Simulation summary

At the r2SCAN + Boltzmann transport level, Mn5Si3-type pentatitanium trisilicide (remark: this method missed its lab check) shows a phonon-limited resistivity at 673 K (along a) of 165 μΩ cm, a phonon-limited resistivity at 673 K (along c) of 78.3 μΩ cm and a phonon-limited resistivity at 673 K (averaged over directions) of 120 μΩ cm.

At the PBEsol + Boltzmann transport level, C14 ScOs$_{2}$ (remark: the same calculation in r2SCAN missed its lab check; the mean free path is too short for Boltzmann transport to be reliable) shows a phonon-limited resistivity at 673 K (along a) of 200 μΩ cm, a phonon-limited resistivity at 673 K (along c) of 75.4 μΩ cm and a phonon-limited resistivity at 673 K (averaged over directions) of 129 μΩ cm.

According to r2SCAN + SOC + Boltzmann transport, B19 MoRh (remark: the same calculation in r2SCAN missed its lab check; the phonons aren't converged; the lattice has imaginary phonons at 295 K in one or more functionals) has a phonon-limited resistivity at 673 K (along a) of 35.5 μΩ cm, a phonon-limited resistivity at 673 K (along b) of 28.3 μΩ cm, a phonon-limited resistivity at 673 K (along c) of 31.7 μΩ cm and a phonon-limited resistivity at 673 K (averaged over directions) of 31.6 μΩ cm.

At the r2SCAN + Boltzmann transport level, ZrNi2Si2 in I4/mmm (remark: this method missed its lab check) shows a phonon-limited resistivity at 673 K (along a) of 38.8 μΩ cm, a phonon-limited resistivity at 673 K (along c) of 21.0 μΩ cm and a phonon-limited resistivity at 673 K (averaged over directions) of 30.3 μΩ cm.

According to RPBE + Boltzmann transport, γ-titanium aluminide in #123 (remark: the same calculation in r2SCAN missed its lab check) has a phonon-limited resistivity at 673 K (along a) of 40.4 μΩ cm, a phonon-limited resistivity at 673 K (along c) of 69.4 μΩ cm and a phonon-limited resistivity at 673 K (averaged over directions) of 47.0 μΩ cm.

According to PBEsol + Boltzmann transport, dihafnium silicide in #140 (remark: the same calculation in r2SCAN missed its lab check) has a phonon-limited resistivity at 673 K (along a) of 75.1 μΩ cm, a phonon-limited resistivity at 673 K (along c) of 28.2 μΩ cm and a phonon-limited resistivity at 673 K (averaged over directions) of 48.3 μΩ cm.

According to r2SCAN + Boltzmann transport, Ti$_{3}$B$_{4}$ in #71 (remark: this method missed its lab check) has a phonon-limited resistivity at 673 K (along a) of 24.2 μΩ cm, a phonon-limited resistivity at 673 K (along b) of 49.8 μΩ cm, a phonon-limited resistivity at 673 K (along c) of 53.4 μΩ cm and a phonon-limited resistivity at 673 K (averaged over directions) of 37.5 μΩ cm.

At the PBEsol + Boltzmann transport level, hexagonal palladium silicide (remark: the same calculation in r2SCAN missed its lab check) shows a phonon-limited resistivity at 673 K (along a) of 53.1 μΩ cm, a phonon-limited resistivity at 673 K (along c) of 38.9 μΩ cm and a phonon-limited resistivity at 673 K (averaged over directions) of 47.3 μΩ cm.

At the r2SCAN + Boltzmann transport level, SrNi$_{3}$Ge$_{2}$ in #194 (remark: this method missed its lab check) shows a phonon-limited resistivity at 673 K (along a) of 20.9 μΩ cm, a phonon-limited resistivity at 673 K (along c) of 467 μΩ cm and a phonon-limited resistivity at 673 K (averaged over directions) of 30.7 μΩ cm.

At the RPBE + Boltzmann transport level, Ni$_{3}$Sn in #194 (remark: the same calculation in r2SCAN missed its lab check) shows a phonon-limited resistivity at 673 K (along a) of 46.0 μΩ cm, a phonon-limited resistivity at 673 K (along c) of 17.6 μΩ cm and a phonon-limited resistivity at 673 K (averaged over directions) of 29.9 μΩ cm.

According to PBEsol + Boltzmann transport, Re$_{2}$C in #194 (remark: the same calculation in r2SCAN missed its lab check) has a phonon-limited resistivity at 673 K (along a) of 27.3 μΩ cm, a phonon-limited resistivity at 673 K (along c) of 11.0 μΩ cm and a phonon-limited resistivity at 673 K (averaged over directions) of 18.3 μΩ cm.

According to r2SCAN + SOC + Boltzmann transport, Ni2In3 in P-3m1 (remark: the same calculation in r2SCAN missed its lab check) has a phonon-limited resistivity at 673 K (along a) of 15.1 μΩ cm, a phonon-limited resistivity at 673 K (along c) of 22.5 μΩ cm and a phonon-limited resistivity at 673 K (averaged over directions) of 17.0 μΩ cm.